Within transition-state theory on HSE06-D3(BJ)//r²SCAN+rVV10, H2 adsorbed on surface product of WCl5 + N-H* → N-WCl4* + HCl on a-Si3N4 with 4.3 NH2 and 4.3 NH sites per square nanometer (1.16 nm² surface unit cell) (remark: not checked against measurements; one patch of a glass that a learned potential made; the slab has a lower form) is found to have a decadic logarithm of the molecular desorption rate constant in s⁻¹ at 450 °C of 13.1.

Within transition-state theory on ωB97M-V//r²SCAN+rVV10, tetrakis(dimethylamido)hafnium adsorbed on a full inhibitor layer of (dimethylamino)trimethylsilane (bound by SiMe3(NMe2) + H* → SiC3H9* + C2H7N; 3.9 per nm²), less one molecule per cell, on amorphous Ta2O5 surface with an OH density of 4.7 nm⁻² (1.27 nm² surface unit cell) (remark: not checked against measurements; one patch of a glass that a learned potential made; the slab has a lower form; with estimated vibrations) is found to have a decadic logarithm of the molecular desorption rate constant in s⁻¹ at 150 °C of 12.5.

Within transition-state theory on r²SCAN+rVV10, MoOF4 adsorbed on a full inhibitor layer of (dimethylamino)trimethylsilane (bound by SiMe3(NMe2) + H* → SiC3H9* + C2H7N; 2.8 per nm²) on amorphous SiO2 surface with an OH density of 4.1 nm⁻² (1.45 nm² surface unit cell) (remark: not checked against measurements; one patch of a glass that a learned potential made; the slab has a lower form; with estimated vibrations) is found to have a decadic logarithm of the molecular desorption rate constant in s⁻¹ at 250 °C of 12.4.

Within transition-state theory on rev-vdW-DF2//r²SCAN+rVV10, bis(ethylcyclopentadienyl)ruthenium adsorbed on a full inhibitor layer of ethanol (bound by EtOH → C2H5O* + ½ H2; 6.7 per nm²) on clean (110) facet of W (1.48 nm² surface unit cell) (remark: not checked against measurements; with estimated vibrations) is found to have a decadic logarithm of the molecular desorption rate constant in s⁻¹ at 150 °C of 12.7.

Within transition-state theory on optB88-vdW//r²SCAN+rVV10, tetrakis(dimethylamido)hafnium adsorbed on a full inhibitor layer of acetic acid (bound by AcOH → C2H3O2* + ½ H2; 6.8 per nm²) on clean (0001) facet of Co (1.47 nm² surface unit cell) (remark: not checked against measurements; with estimated vibrations) is found to have a decadic logarithm of the molecular desorption rate constant in s⁻¹ at 150 °C of 10.7 and a decadic logarithm of the molecular desorption rate constant in s⁻¹ at 250 °C of 12.3.

Within transition-state theory on optB88-vdW//r²SCAN+rVV10, bis(tert-butylimido)bis(dimethylamido)molybdenum adsorbed on a full inhibitor layer of butanethiol (bound by BuSH → C4H9S* + ½ H2; 5.6 per nm²), less one molecule per cell, on clean TiN (100) facet (1.78 nm² surface unit cell) (remark: not checked against measurements; its electronic state is in doubt; the reference layer relaxed to a lower form; with estimated vibrations) is found to have a decadic logarithm of the molecular desorption rate constant in s⁻¹ at 150 °C of 9.3, a decadic logarithm of the molecular desorption rate constant in s⁻¹ at 250 °C of 11.3 and a decadic logarithm of the molecular desorption rate constant in s⁻¹ at 350 °C of 12.6.

Tetrakis(dimethylamido)titanium adsorbed on a full inhibitor layer of acetic acid (bound by AcOH → C2H3O2* + ½ H2; 7.6 per nm²), less one molecule per cell, on bare Ru(0001) (1.57 nm² cell) was studied in transition-state theory on optB88-vdW//r²SCAN+rVV10 (remark: not checked against measurements; with estimated vibrations), where its decadic logarithm of the molecular desorption rate constant in s⁻¹ at 150 °C equals 11.2 and its decadic logarithm of the molecular desorption rate constant in s⁻¹ at 250 °C equals 12.7.

HfI4 adsorbed on a full inhibitor layer of acetylacetone (enol) (bound by Hacac + OH* → C5H7O2* + H2O; 3.3 per nm²) on amorphous HfO2 surface with an OH density of 6.7 nm⁻² (1.19 nm² surface unit cell) was studied in transition-state theory on HSE06-D3(BJ)//r²SCAN+rVV10 (remark: not checked against measurements; one patch of a glass that a learned potential made; the adsorbed precursor has a lower state, perhaps behind a barrier; with estimated vibrations), where its decadic logarithm of the molecular desorption rate constant in s⁻¹ at 150 °C equals 9.3, its decadic logarithm of the molecular desorption rate constant in s⁻¹ at 250 °C equals 11.0 and its decadic logarithm of the molecular desorption rate constant in s⁻¹ at 350 °C equals 12.1.